Simulation summary

formula & symmetry & case & lab value & theory & remark & result \\
\hline
Mg3 Ru1 Sc2 & P4/mmm, tetragonal & calcium atom occupying a magnesium lattice site (next to 12 Mg), 1 in every 27 substituted & - & HSE12s & - & density of states within about 0.4 eV of the Fermi energy 0.352 states/eV per atom \\
beta-FeSi2 & - & - & band gap 0.85 eV (orthorhombic β, 298 K, direct) & PBE0 & - & calculated max. energy gap near EF 2.357 eV; calculated electronic gap between occupied and empty levels 2.357 eV \\
Cs2 I3 K1 & P-3m1, trigonal & - & - & PET-OMat-S (machine-learned potential) & - & formation enthalpy -1.64 eV per atom \\
Cl5 Cs2 O1 Ta1 & I4mm, tetragonal & neutral interstitial cesium, simulation box of 36 atoms & - & LC-ωPBE & doubtful & calculated max. energy gap near EF 5.168 eV; calculated electronic gap between occupied and empty levels 5.168 eV; total magnetic moment per cell 1 μB \\
Al2 Zr3 & P4_2/mnm, tetragonal & hafnium atom occupying a zirconium lattice site (site 2 of 3), 1 in every 24 substituted & - & HSE06 & - & density of states within about 0.4 eV of the Fermi energy 0.746 states/eV per atom \\
As1 Ga6 P5 & P31m, trigonal & sulfur atom occupying a phosphorus lattice site (site 2 of 2), 1 in every 15 substituted & - & PBEsol & - & calculated max. energy gap near EF 0.932 eV; calculated electronic gap between occupied and empty levels 0.000 eV \\
Ga5 La4 Y1 & P4/mmm, tetragonal & (110) surface plane, t_film = 7.8 Å & - & r²SCAN+SOC & - & work function φ 3.33 eV \\
Al2 Ga1 P3 & C222_1, orthorhombic & (110) surface plane, t_film = 15.5 Å & - & mBEEF & doubtful: it includes the strain energy of another functional's geometry & surface energy γ 1.65 J/m2 \\
Ge1 Rh1 Te3 & R-3, rhombohedral & 2D sheet, 3-layer & - & rMS-RPBEl & - & EA 4.27 eV \\
Rb3CoH6 & Fm-3m & (110) surface, 11.9 Å film & - & HSE06 & - & surface energy γ 0.35 J/m2 \\
Al3 C3 Y1 & P6_3/mmc, hexagonal & - & - & HSEsol & - & calculated max. energy gap near EF 0.552 eV; calculated electronic gap between occupied and empty levels 0.552 eV \\
Fe1 O6 Pb2 Sn1 & R3, rhombohedral & - & - & r²SCAN+rVV10 & doubtful: the cell and its end members may not have kept one structure & mixing energy relative to FePbO3 and SnPbO3 in the R-3 structure 29.51 meV per atom \\